Q: What does DFT-r2SCAN give for a NiLaBN(110) slab (space group P4/nmm, #129) (terminated by a half layer of Ni, with LaBN beneath)?
A: The surface energy is 1.17 J/m2.

Task: estimate the DFT-HSE06 result for a Ge4SiS6(100) slab (space group Cc, #9) (S-terminated, with Ge beneath, from the bulk band edges).
Answer: electron affinity 3.74 eV

Q: What does r2SCAN with HSE06 band edges give for the S self-interstitial in Mg2SrS3 (space group P-3m1, #164)?
A: The zero phonon line (electron capture at charge +1) is 2.99 eV, the relaxation energy (electron capture at charge +1) is 0.56 eV, the mean phonon energy (electron capture at charge +1) is 38 meV, the lower bound on the Huang Rhys factor (electron capture at charge +1) is 14.8, the classical barrier to nonradiative capture (electron capture at charge +1) is 2.64 eV and the emission peak if radiative (electron capture at charge +1) is 2.43 eV.

Task: estimate the DFT-HSE06 result for Y substituting for Hf in hafnium(IV) silicate (space group I4_1/amd, #141) (remark: shallow levels aren't counted).
Answer: highest stable charge 0 e and lowest stable charge -1 e

Task: estimate the r2SCAN+rVV10 result for a neutral missing Sb atom in diantimony trisulfide (space group C2/m, #12) (4i, frac. coords. 0.01 0 0.29, μ_Sb at the Sb-rich limit) (remark: ends as S on Sb's site beside a vacancy of S).
Answer: unrelaxed formation energy 3.99 eV and change of net moment 1 μB

Task: estimate the r2SCAN with HSE06 band edges result for a S-on-Cd antisite in ZnCd3S4 (space group P-43m, #215) (remark: further charges may be stable).
Answer: unpaired electrons (charge +2) 0.00, unpaired electrons (charge +1) 1, unpaired electrons (charge 0) 0.00 and unpaired electrons (charge -2) 0.00

Q: What does DFT-r2SCAN give for a DyAsTe(101) slab (space group Pnma, #62) (DyTe-terminated, with Te beneath)?
A: The outer atoms move out from slab middle (Dy) is -0.37 Å and the outer atoms move out from slab middle (Te) is 0.13 Å.

Q: What does r2SCAN on a learned potential's paths give for Ca vacancy diffusion in Pd2CaSi2 (space group I4/mmm, #139) (path: the easiest)?
A: The migration barrier is 3.38 eV.